First-principles data

formula; space group; case; experiment; functional; result
Co3Se4; Cmce; -; -; r2SCAN; magnetic moment 0.39 μ_B/atom
InLi₄O₂; C2/m; -; -; r2SCAN; formation energy from the elements -1.56 eV per atom
AgBiS; Pnma; -; -; r²SCAN+rVV10; formation energy from the elements -0.08 eV per atom
La2Ni2Se5; C2; -; -; r²SCAN+rVV10; mean atomic volume 22.0 Å^3/atom
Mn2Be; I4/mcm; (301) surface; -; r2SCAN; surface energy per unit area 2.29 J m⁻²
InGaSbSe; P-3m1; -; -; r²SCAN+rVV10; mean atomic volume 29.3 Å^3/atom
Ba₄CuN₃; C2/m; -; -; r2SCAN; "volumetric mass density 5.30 g/cm³; energy relative to competing phases 76 meV/atom; cohesive energy per atom 3.80 eV per atom; total density of states (TDOS) at EF 0.33 per eV per atom"
AlHMnO₄; Pm; -; -; r²SCAN+rVV10; "largest site-resolved magnetic moment 2.44 Bohr magnetons; magnetization 0.00 T; energy change from FM to the most stable non-FM ordering -13 meV per magnetic atom"
H₅NiTa₄; I4̄m2; -; -; r2SCAN; magnetic moment 0.00 μ_B/atom
Fe₃O₄; Pm; -; "Fe3O4 (Fd-3m): ordered moment = 3.7 μB (powder, for Fe, 298 K, B (octahedral) site, room temperature uncertain); Fe3O4 (magnetite, Fd-3m): saturation magnetisation = 0.603 T (298 K)"; r²SCAN+U; "largest site-resolved magnetic moment 3.93 Bohr magnetons; magnetization 0.69 T; energy change from FM to the most stable non-FM ordering -174 meV per magnetic atom"
Mg4Mn3Ga3; Cmcm; -; -; r2SCAN; magnetic moment 0.00 μ_B/atom
GeO₃Sr₂; P3̄; -; -; r2SCAN; formation energy from the elements -2.54 eV per atom
CuF₄V; P2₁/c; -; -; r²SCAN+U; formation energy from the elements -2.49 eV per atom
Ir₃U₂Zn; P6₃/mmc; -; -; r2SCAN; "largest site-resolved magnetic moment 1.79 Bohr magnetons; magnetization 0.46 T; abs((N_↑ − N_↓)/(N_↑ + N_↓)) at EF 48 %; energy change from FM to the most stable non-FM ordering 24 meV per magnetic atom"
H₆NiV₂; P2₁/m; -; -; r2SCAN; "shear modulus of elasticity 54 GPa; elastic modulus 137 GPa"
BiBeRuO5; P-1; -; -; r2SCAN; formation energy from the elements -1.60 eV per atom